Computed values

[DFT (PBEsol)] cubic boron arsenide, Fe_{i} defect, charge state +1, 3 unpaired electrons (remark: its small supercell probably lowers the symmetry; rough, as its electronic state depends on the k-points; sensitive to a small gap between the defect's levels): Fe–As stretching force constant for the 6th nearest As atom = 4.0 eV/Å²
[PBEsol ΔSCF on r²SCAN geometries] monoclinic HfO2 (space group P21/c), Nb on Hf's site next to interstitial N, charge 0, on the O site with 3 Hf at 2.04 to 2.14 Å, atom: N with 1 O at 1.47 Å, 1 Nb at 2.02 Å and 2 Hf at 2.17 to 2.24 Å, part of the defect (remark: such values missed their lab check): N 1s BE shift referenced to the nitrogen-on-oxygen defect with charge -1 = 2.69 eV
[PBEsol on HSE06 geometries] α-quartz SiO2 (space group P3221), Al on Si's site next to Sn on Si's site, charge 0, spin 1/2, about C1 symmetry, nucleus: O with 1 Si at 1.59 Å and 1 Al at 1.69 Å, 2.67 Å from the atom with the most spin (remark: HSE06, which gave the structure, may spread the hole too far): isotropic part of the ¹⁷O hyperfine tensor = -2.08 MHz, anisotropic ¹⁷O hyperfine coupling constant b (A∥ = a + 2b) = -14.5 MHz, ¹⁷O nuclear quadrupole coupling e²Qq/h = -2.99 MHz, integrated spin magnetization in the atom's Voronoi volume = 0.093 electrons
[LAK on r²SCAN geometries] amorphous InGaZnO_x (In/Ga/Zn molar ratio 1/3/6), Zn atom (bonded to 4 O; 3.37 Å from the defect) at an O vacancy (charge 0; the missing O was bonded to 1 Ga and 2 Zn; nearest metals Zn at 1.3 Å, Ga at 1.6 Å, Ga at 2.8 Å, Zn at 2.9 Å and Zn at 3.4 Å) (remark: such values missed their lab check; a learned potential made the glass): electric quadrupole interaction constant C_Q(⁶⁷Zn) = 18.3 MHz
[transition-state theory with Eckart tunneling on PW6B95-D3(BJ)//ωB97X-D3(BJ)] homogeneous gas-phase protolytic reaction between Pt(CH3)2(CO)2 and CH3OH producing Pt(CH3O)(CH3)(CO)2 and CH4 (remark: the same calculation in ωB97M-V missed its lab check on rates): log₁₀ of the rate coefficient in cm³ molecule⁻¹ s⁻¹ at 100 °C in the high-pressure limit = -37.5, log₁₀ of the rate coefficient in cm³ molecule⁻¹ s⁻¹ at 200 °C in the high-pressure limit = -32.8, log₁₀ of the rate coefficient in cm³ molecule⁻¹ s⁻¹ at 300 °C in the high-pressure limit = -29.6, log₁₀ of the rate coefficient in cm³ molecule⁻¹ s⁻¹ at 400 °C in the high-pressure limit = -27.3
[BEEF-vdW on rescaled rev-vdW-DF2 geometries] Ir substituted for one N atom 4.3 Å below the TiN(100) surface (remark: the same calculation in rev-vdW-DF2 missed its lab check on pure metals): substitution energy E_sub, Ir on N site, μ_Ir = μ(bulk Ir), μ_N = μ(NH3, gas) − 3/2 μ(H2) = 6.75 eV
[r2SCAN meta-GGA] amorphous ternary oxide containing indium and zinc in a mole ratio of 5 to 1, O atom (bonded to 4 In at 2.18 to 2.28 Å) (the higher in coupling of 2 such), undefected host, quenched structure no. 6 (remark: such values missed their lab check; a learned potential made the glass): ¹⁷O quadrupole coupling constant (C_Q) = 1.86 MHz, quadrupolar asymmetry parameter η_Q = 0.75
[r2SCAN meta-GGA] silicon, Pt_{Si}-As_{Si} associate, net spin moment: 0 μB for charge +1, 1 μB for charge 0 (remark: such energies were too low in their lab check): E_em for electron capture at q = +1 (vertical, if radiative) = 0.29 eV, E_opt (vertical), electron photoionization to the conduction band from charge 0 = 0.47 eV, vertical emission energy for radiative hole capture at charge state 0 = 0.30 eV, vertical optical transition energy for hole ionization at q = +1 = 0.48 eV
[r²SCAN+rVV10] Ir(111) with one fcc-bound O atom per four top-layer Ir atoms (2×2 periodicity), Mo atom (in Cl4Mo; bonded to 4 Cl, and to O and 2 Ir of the surface) of reacted MoCl5 (split into Cl4Mo (on Ir and O) and Cl (on Ir)), adsorbed at an areal density of 0.98/nm² (remark: other products may be lower): Mo-Cl bond length (min) = 2.31 angstrom, maximum bond distance r_max(Mo–Cl) = 2.81 angstrom, distance from adsorbate Mo to the bonded surface O atom = 1.75 angstrom, shortest Mo–Ir_surf bond distance = 2.53 angstrom, d_max(Mo–Ir) to the surface = 2.94 angstrom, z − z(top heavy atom of the adsorbate-free surface) = 1.0 angstrom
[optB88-vdW on rev-vdW-DF2 geometries] (110) face of bare tantalum, ordered monolayer of the phosphonic acid C12H11O3P (R-PO(OH)2 → RPO3H* + ½ H2, R = biphenyl-4-yl) (remark: this kind of calculation missed its lab check; at one density or more, a proton has passed between the heads, so the equation gives their average form): surface density that minimises the energy per adsorbed molecule (3.72, 4.35 and 5.21 compared) = 3.72 molecules/nm²
[CCSD(T)//ωB97X-D3(BJ)] gaseous CrO2, name: chromium dioxide: adiabatic electron affinity (EA_a) = 2.44 eV
[ωB97X-D3(BJ)] an intermediate of the gas-phase oxidative addition NbCp(CO)3 + SiH2Cl2 → NbH(SiHCl2)Cp(CO)3, singlet, with both the old and the new bonds: entropy change from the isolated reactants at 298 K and 1 bar = -183.0 J/(mol K), length of the additional C-Si bond between the two reactants = 2.55 angstrom, MBO of the extra C–Si bond between the two reactants = 0.17, length of the additional C-H bond between the two reactants = 1.94 angstrom, MBO of the extra C–H bond between the two reactants = 0.13, Hirshfeld charge of the first reactant fragment = 0.21 e
[HSE06 hybrid DFT] cubic ordered Ga0.875Al0.125As (space group F-43m, No. 216), P_{Al} defect, chemically ordered alloy (remark: spin-orbit coupling matters here, and is left out): transition level ε(2+/+) measured from the VBM = 0.74 eV, transition level ε(2+/+) measured down from the CBM = 0.75 eV, transition level ε(+/0) measured from the VBM = 1.07 eV, transition level ε(+/0) measured down from the CBM = 0.42 eV
[HSE06 on r²SCAN geometries] InP (space group F-43m), Cd on In's site at the In core of the 90° Shockley partial, Burgers vector 1/6⟨112⟩, line along ⟨110⟩, glide plane (111), core structure: glide set, with the double-period reconstruction, one defect per 16.7 Å of line (remark: the same calculation in r2SCAN missed its lab check in Si; includes the potential of a charged line, which depends on the cell): dislocation binding energy (positive = attractive), E_F at 64% of the gap above the VBM, charge +1 at the core and -1 in the bulk = 0.69 eV, binding energy to the dislocation in charge state -1 (positive = attractive) = 0.01 eV
[r²SCAN+rVV10] amorphous Si-O-C network in which 9% of the atoms are C and none are H (model stoichiometry Si42C10O64), reaction Si-C + HCl → Si-Cl + H-C of one molecule with one Si-C bond, one typical bond, r(Si–C) = 1.89 Å, CN(attacked Si) = 2 O + 2 C, CN(leaving C) = 4 Si, θ at C = 82°, 112°, 120° relative to the bond (remark: not checked against measurements; the glass is a bond-switching model): energy of the unreacted molecule adjacent to the bond vs. the isolated molecule and guest-free glass = -0.44 eV
[transition-state theory on RPBE with r²SCAN+rVV10's prefactor] a single Mo adatom at a close-packed step, with Cu in every second site of its edge, of Mo(110) (remark: the same calculation in r2SCAN+rVV10 missed its lab check on barriers; the adatom is metastable, as it's lower once it enters or rearranges the surface; the added element's arrangement is assumed; the prefactor is assumed, and may be tenfold off): push-out rate per path for descending the step at 25 °C = 45000 s⁻¹, push-out rate per path for descending the step at 100 °C = 1.5e+06 s⁻¹, push-out rate per path for descending the step at 250 °C = 8.7e+07 s⁻¹, push-out rate per path for descending the step at 400 °C = 8.2e+08 s⁻¹
[DD-RSH-CAM] MgZn3Se4 (space group P-43m), interstitial C, an ordered alloy (remark: a lower state may be missing; a charge may not be stable; the guest may have taken a host atom's site; this method missed its lab check): maximum stable charge state, q_max = 4 e
[r2SCAN meta-GGA] monoclinic ordered Ga0.125Al0.875N (space group Cm, No. 8), Br_{N} defect, ordered alloy, 4b site with 3 Al and 1 Ga nearest neighbors at an average distance of 1.90 Å (remark: a lower state may be missing): unpaired-electron count n_unp at a net charge of +2 = 0.0, unpaired-electron count n_unp at a net charge of 0 = 0.0
[PBEsol on HSE06 geometries] alpha-Al2O3 (space group R-3c), Pd on Al's site, charge -2, spin 1/2, about C1 symmetry, nucleus: O with 3 Al at 1.80 to 1.92 Å and 1 Pd at 2.30 Å, 2.3 Å from the atom with the most spin (remark: the sign means little, as η is near 1): ¹⁷O nuclear quadrupole coupling e²Qq/h = 1.83 MHz
[r²SCAN + one-dimensional multiphonon theory with HSE06 coupling] aluminum nitride, H_{i}-Ca_{Al} associate, spin-polarized, total moment 0 μB at charge state 0 and 1 μB at charge state -1, not the lowest-energy structure but a metastable one at charge state -1 (remark: one charge is never the lowest (negative U); one vibration describes it poorly; other routes probably dominate; such values missed their lab check badly, and real capture can be far faster): hole-capture cross section of the -1 charge state at 300 K, direct multiphonon process = 2.9e-18 cm²
[r2SCAN meta-GGA] beta-silicon nitride, V_{N}-Hf_{Si} associate, q = -3, 3-fold coordinated N site, host N–Si bond lengths 1.73–1.74 Å (remark: the vacancy's electrons may be shared out unevenly): mean QTAIM charge q(Si) of 2 atoms 2.0 Å from the centre of the defect = 1.66 e, Bader atomic charge at a single N site (distance to defect centre: 2.4 Å) = -2.19 e, mean QTAIM charge q(N) of 2 atoms 2.5 Å from the centre of the defect = -2.19 e, Bader atomic charge at a single Si site (distance to defect centre: 2.7 Å) = 2.61 e, mean QTAIM charge q(N) of 2 atoms 3.1 Å from the centre of the defect = -2.33 e, mean QTAIM charge q(Si) of 2 atoms 3.2 Å from the centre of the defect = 3.08 e
[r²SCAN+rVV10 on rev-vdW-DF2 geometries] unfunctionalized RuAl(110), ordered monolayer of the carboxylic acid C12H24O2 (R-COOH → RCOO* + ½ H2, R = undecyl), surface density 3.19 molecules per nm², 2 in each cell (remark: this kind of calculation missed its lab check; r2SCAN+rVV10's magnetism here may be an artefact; such changes were mostly too negative): work function shift relative to the uncoated surface = -1.22 eV
[optB88-vdW//rev-vdW-DF2] the reaction Ni(CH2CHCH2)(Cp)* → Ni(CH2CHCH)(Cp)* + H* on Si-terminated NiSi2(111) precovered with 5.2 I per nm², 1.15 nm² cell (remark: the same calculation in rev-vdW-DF2 missed its lab check on clean surfaces' barriers; the barrier may be too high, as the path starts above the reactants' lowest state; the barrier may be too low, as DFT didn't follow the whole path; any barrier to entering the layer is left out): E_a,app (from the gas-phase reactant) = -0.25 eV
[RPBE on r²SCAN geometries] NbSi2 (space group P6222), dissolved Sn, rich limits set by the pure elements or spontaneous vacancies, ignoring other compounds (remark: not checked against measurements): activation energy for interstitial diffusion at equilibrium under Nb-rich conditions, referenced to the most stable site = 5.85 eV, activation energy for interstitial diffusion at equilibrium under Si-rich conditions, referenced to the most stable site = 5.06 eV